First-principles data

* Y$_{2}$Mo$_{0.5}$Ti$_{1.5}$O$_{7}$ in Fd$\bar{3}$m, random mixed crystal: r2SCAN+U formation energy -3.49 eV/atom
* zirconium molybdate (ZrMo$_{2}$O$_{8}$) in C2/m, O vacancy, site 4i at 0.16 0 0.28: r2SCAN+rVV10 with HSE06 band edges (remark: further charges may be stable) (+1/+2) thermodynamic transition level above the valence band edge 2.98 eV, (+1/+2) thermodynamic transition level below the conduction band edge 1.31 eV
* hexagonal Laves phase Fe$_{2}$Hf, (0001) surface, terminated by 3 Fe over Hf: r²SCAN WF 4.34 eV
* In$_{3}$La in Pm$\bar{3}$m, (100) surface, terminated by LaIn over 2 In: r²SCAN WF 2.83 eV
* cubic perovskite lead titanate, (211) surface, terminated by half a layer of O over PbTiO: r²SCAN calculated band gap at the surface 1.92 eV
* orthorhombic palladium diselenide, isolated Cu solute atom: r2SCAN+rVV10 (remark: it replaces Pd; with a chemical potential of -0.94 eV for the replaced atom) solution energy E$_{sol}$ (elemental solute reference) -0.15 eV
* RuVAs in F$\bar{4}$3m, self-trapped electron polaron: r²SCAN (remark: no self-trapped carrier was found) polaron binding energy 0.00 eV
* sapphire (alumina), Ge substitutional on Al adjacent to a C substitutional on Al: PBE0 (+1/+2) thermodynamic transition level above the valence band edge 4.80 eV, (0/+1) thermodynamic transition level above the valence band edge 5.14 eV